Computed values

near-interface O vacancy in HfSiO4/Si(001) (2.7 Å into the amorphous HfSiO4 from interface 1, the upper (001) face of Si against HfSiO4, at a site bonded to 2 Hf + 1 Si, Fermi level at the VBM of Si, against O2 molecules) was studied in DFT-r2SCAN (remark: one site in one model; not checked against measurements), where its formation energy (charge 0) equals 6.58 eV. nitrogen vacancy near the Si3N4/GaN(1-100) interface (Si3N4 (amorphous), 4.1 Å in from interface 2, site with silicon coordination 3, μ_e at the GaN valence band top, energy referred to N2 molecules) was studied in DFT-r2SCAN (remark: one site in one model; not checked against measurements), where its formation energy (charge +1) equals 1.04 eV, its formation energy (charge 0) equals 4.29 eV and its formation energy (charge -1) equals 7.52 eV. Within rev-vdW-DF2, Hf(HCl)(NH)Cl adsorbed on Hf/N-terminated HfN(100) (remark: this method missed its lab check) is found to have a formation energy (against Hf(s), HCl(g), NH3(g) and H2(g)) of -3.68 eV. Within RPBE//rev-vdW-DF2, cyclo[C(CH)CHCHCHCH] adsorbed on Si-terminated HfSi(210) (axes b < c < a) (remark: the same calculation in rev-vdW-DF2 missed its lab check) is found to have a formation energy (against CH4(g) and H2(g)) of 8.00 eV. HCOO adsorbed on Rh(211) precovered with 2.8 CH2CHCH2 per nm² (1.07 nm² cell) was studied in rev-vdW-DF2 (remark: this method missed its lab check on clean surfaces), where its formation energy (against H2O(g), CH4(g) and H2(g)) equals 1.01 eV and its change in adsorption energy from the clean surface (positive if weaker) equals 0.31 eV. Within DFT-r2SCAN, N_O near the a-HfO2/a-InGaZn4O7 interface (0.2 Å into the amorphous InGaZn4O7 from interface 2, at a site bonded to 2 Hf + 1 Zn, Fermi level at the VBM of amorphous InGaZn4O7, against N2 molecules and O2 molecules) (remark: one site in one model; not checked against measurements) is found to have a formation energy (charge +2) of 2.48 eV, a formation energy (charge +1) of 3.69 eV, a formation energy (charge 0) of 5.13 eV and a formation energy (charge -1) of 6.93 eV. Sn on Ga's site near the interface of amorphous HfO2 on amorphous InGa3Zn2O8 (6.3 Å into the amorphous InGa3Zn2O8 from interface 1, at a site bonded to 5 O, Fermi level at the VBM of amorphous InGa3Zn2O8, against grey Sn and α-Ga) was studied in DFT-HSE06 (remark: one site in one model; a hybrid's energy for a metal is a doubtful reference; not checked against measurements), where its formation energy (charge +1) equals -1.36 eV. A neutral aluminum monovacancy in Al3Ru2 [I4/mmm] (Δμ_i ≤ 0 and vacancy E_f ≥ 0 as the only bounds on the rich limits, no limits from other compounds) was studied in RPBE on r2SCAN geometries (remark: not checked against measurements), where its formation energy (Ru-rich) equals 1.77 eV and its formation energy (Al-rich) equals 2.89 eV. Within r2SCAN+rVV10//rev-vdW-DF2, Zr(CH3CH(CH2)CH3)Cp2Cl adsorbed on Al-terminated D023-ZrAl3(110) (remark: the same calculation in rev-vdW-DF2 missed its lab check) is found to have a formation energy (against Zr(s), CH4(g), HCl(g) and H2(g)) of 11.01 eV. N on Si's site near the interface of pseudomorphic Si0.75Ge0.25 on Si(001) (3.7 Å into the Si from interface 1, at a site bonded to 4 Si, Fermi level at the VBM of Si0.75Ge0.25, against N2 molecules and Si) was studied in DFT-HSE06 (remark: one site in one model; not checked against measurements), where its formation energy (charge +1) equals 1.55 eV, its formation energy (charge 0) equals 1.72 eV and its formation energy (charge -1) equals 2.34 eV. a P vacancy near the interface of HfO2 on In-terminated InP(001) (2.0 Å into the InP from interface 2, the lower cation-terminated (001) face of InP against HfO2, at a site bonded to 4 In, Fermi level at the VBM of InP, against black P) was studied in HISS (remark: one site in one model; includes a wider rearrangement of the stack; not converged with the cell's size; not checked against measurements), where its formation energy (charge -4) equals 10.96 eV. SiH3SiH2 adsorbed on the Mo(321) surface with 1.8 preadsorbed acetylacetonate ligands per nm² (1.67 nm² cell, acac: acetylacetonate) was studied in optB88-vdW//rev-vdW-DF2 (remark: the same calculation in rev-vdW-DF2 missed its lab check on clean surfaces; an adsorbate has partly split; an adsorbed state may be short-lived; the layer has a lower arrangement that the search missed), where its formation energy (against SiH4(g) and H2(g)) equals -2.16 eV. Within r2SCAN+rVV10//rev-vdW-DF2, adsorbed SiH3SiH2 on a CoSi(100) surface terminated by cobalt and silicon and already carrying 2.6 acetylacetonate ligands per square nanometer (1.56 nm² cell, acac: acetylacetonate) (remark: the same calculation in rev-vdW-DF2 missed its lab check on clean surfaces; the slab's lower magnetic state isn't used) is found to have a formation energy (against SiH4(g) and H2(g)) of -0.90 eV. Within optB88-vdW//rev-vdW-DF2, a CH3CH surface species on C54-TiSi2(131) with Si and Ti in the outermost layer (axis lengths a < b < c) (remark: the same calculation in rev-vdW-DF2 missed its lab check) is found to have a formation energy (against CH4(g) and H2(g)) of 0.79 eV. Within RPBE//rev-vdW-DF2, Ir(100) with adsorbed CCHCHC (remark: the same calculation in rev-vdW-DF2 missed its lab check) is found to have a formation energy (against CH4(g) and H2(g)) of 4.96 eV. interstitial O2 in amorphous Ga-Zn-O (Ga:Zn = 2:1) (relative to O2 gas with E_F at the conduction band minimum, for a void-adjacent site whose q = 0 configuration is triplet O2 with neither O metal-bound) was studied in DD-PBE0 (remark: a learned potential made the glass; not checked against measurements, and a related check on crystals missed; without dispersion; one site in one model), where its formation energy (charge 0) equals 0.40 eV, its formation energy (charge -1) equals -0.46 eV and its formation energy (charge -2) equals -2.02 eV. Within HISS, O vacancy in the vicinity of the a-SiO2/a-ZrO2 interface (depth 2.0 Å from interface 2 into amorphous ZrO2, site bonded to 3 Zr, E_F at VBM(a-ZrO2), relative to gas-phase O2 molecules) (remark: one site in one model; a lower structure may be missing; not checked against measurements) is found to have a formation energy (charge +2) of -4.70 eV. Within HISS, the O-site N dopant in amorphous InGaZnO (In/Ga/Zn = 3/1/2) (on the oxygen site formerly bound to zinc at 1.93 and 2.22 Å and to indium at 2.17 and 2.26 Å, Fermi energy at the conduction band edge, with respect to ½N2 and ½O2) (remark: a learned potential made the glass; not checked against measurements, and a related check on crystals missed; one site in one model; includes a lasting rearrangement of the glass) is found to have a formation energy (charge +1) of 5.98 eV. Within HISS, interstitial F in amorphous In-Ga-Zn oxide (In:Ga:Zn = 5:1:6) (at a site where it rests at charge -1 as a fluoride ion, with F bonded to Zn at 2.07 Å, Zn at 2.11 Å, In at 2.19 Å, Fermi level at the conduction band minimum, against ½F2) (remark: a learned potential made the glass; not checked against measurements; one site in one model) is found to have a formation energy (charge -1) of -3.93 eV. Within optB88-vdW//rev-vdW-DF2, the RhCl adsorbate on the RhAl(110) slab with mixed Al–Rh termination and a pre-existing adlayer of 5.9 Al(CH3) units per nm² (lateral cell area: 1.01 nm²) (remark: the same calculation in rev-vdW-DF2 missed its lab check on clean surfaces) is found to have a formation energy (against Rh(s), HCl(g) and H2(g)) of -1.55 eV and a change in adsorption energy from the clean surface (positive if weaker) of -1.27 eV. an O atom in an interstitial position near the boundary between orthorhombic Hf0.5Zr0.5O2(100) and amorphous SiO2 (4.4 Å into the amorphous SiO2 from interface 1, bonded to 2 Si at charge 0, bonded to 2 Si at charge -2, Fermi level at the VBM of orthorhombic Hf0.5Zr0.5O2, against O2 molecules) was studied in HISS (remark: one site in one model; the defect moves or rebonds away from this site; not converged with the cell's size; its depth differs with its charge; not checked against measurements), where its formation energy (charge -2) equals 10.05 eV. Within RPBE//rev-vdW-DF2, atomic hydrogen adsorbed on the Si-terminated (111) surface of CoSi2 with 5.4 preadsorbed CH3 per nm² (lateral cell area: 1.12 nm²) (remark: the same calculation in rev-vdW-DF2 missed its lab check on clean surfaces; the surface itself rearranges) is found to have a formation energy (against H2(g)) of -0.49 eV and a change in adsorption energy from the clean surface (positive if weaker) of -0.22 eV. Within HSE06 (relaxed in HSE06), interstitial hydrogen in amorphous indium yttrium oxide (In:Y = 5:1) (averaged across sites, E_F at the CBM, relative to half the H2 energy) (remark: a learned potential made the glass; not checked against measurements; some of its traps are shallow in r2SCAN, and may ionise in a larger cell) is found to have a formation energy (charge -1) of 0.59 eV. Within HISS, one absorbed water molecule (undissociated or split into a hydroxyl pair) in an amorphous oxide with cation ratio In:Ga:Zn = 1:4:1 (mean of near-void sites, E_F at the CBM, against H₂O vapour) (remark: a learned potential made the glass; not checked against measurements, and a related check on crystals missed; without dispersion) is found to have a formation energy (charge 0, as two hydroxyls) of -0.58 eV and a formation energy (charge 0, as a whole molecule) of -0.24 eV. Within r2SCAN+rVV10//rev-vdW-DF2, Ni(tmeda)Cl adsorbed on Al-terminated NiAl(100) (tmeda: tetramethylethylenediamine) (remark: the same calculation in rev-vdW-DF2 missed its lab check) is found to have a formation energy (against Ni(s), CH4(g), NH3(g), HCl(g) and H2(g)) of 2.11 eV. Within optB88-vdW//rev-vdW-DF2, Ti(CH3)Cl adsorbed on the Al(CH3)-precovered Al-terminated Al3Ti(110) surface (5.7 Al(CH3)/nm²) (lateral cell area: 1.4 nm²) (remark: the same calculation in rev-vdW-DF2 missed its lab check on clean surfaces; the layer has a lower arrangement that the search missed; the search may have missed a lower arrangement of the layer) is found to have a formation energy (against Ti(s), CH4(g), HCl(g) and H2(g)) of -1.64 eV and a change in adsorption energy from the clean surface (positive if weaker) of 0.02 eV. Within DFT-HSE06, H_i point defect near the interface of a-La2O3 on a-SiO2 (in a-La2O3 4.0 Å from interface 1, nearest neighbours 1 La + 1 O when q = +1, 3 La when q = -1, E_F set at the a-La2O3 valence-band edge, reference H2 molecules) (remark: one site in one model; the H stays a proton, with its electrons on the stack's own atoms; a charge may be bound only by the small cell; not checked against measurements) is found to have a formation energy (charge 0) of 0.77 eV. Within HISS, Ga vacancy near the interface of coherently strained Al0.5Ga0.5N on GaN(0001) (depth 3.6 Å in GaN, interface 1, Ga-polar (0001) surface of GaN facing Al0.5Ga0.5N, 4 N first neighbours, Fermi level at GaN VBM, relative to α-Ga) (remark: one site in one model; a broken-symmetry spin state; a hybrid's energy for a metal is a doubtful reference; not checked against measurements) is found to have a formation energy (charge +1) of 6.69 eV. Within r2SCAN+rVV10//rev-vdW-DF2, CH2CHCH2 on MnP-type RhSi(011) (axes b < a < c), Si termination, precovered with 10.1 Si per nm² (lateral cell area: 1.58 nm²) (remark: the same calculation in rev-vdW-DF2 missed its lab check on clean surfaces; the surface itself rearranges; an adsorbed state may be short-lived; the search may have missed a lower arrangement of the layer) is found to have a formation energy (against CH4(g) and H2(g)) of 1.97 eV and a change in adsorption energy from the clean surface (positive if weaker) of -0.41 eV. CH3CH2CH2CH2 adsorbed on Si-terminated TiSi(210) (axes b < c < a) was studied in r2SCAN+rVV10//rev-vdW-DF2 (remark: the same calculation in rev-vdW-DF2 missed its lab check), where its formation energy (against CH4(g) and H2(g)) equals 2.39 eV. Within DFT-HSE06, interstitial O near the interface of amorphous SiO2 on amorphous InGaZnO4 (4.7 Å into the amorphous InGaZnO4 from interface 1, bonded to 1 Ga + 1 In + 1 O at charge +2, bonded to 2 Ga + 2 In at charge -2, Fermi level at the VBM of amorphous InGaZnO4, against O2 molecules) (remark: one site in one model; its depth differs with its charge; not checked against measurements) is found to have a formation energy (charge +2) of -0.96 eV and a formation energy (charge +1) of 0.21 eV. SiCl2SiCl3 on Si-terminated Mo5Si3(110) was studied in rev-vdW-DF2 (remark: this method missed its lab check), where its formation energy (against HCl(g), SiH4(g) and H2(g)) equals -5.77 eV.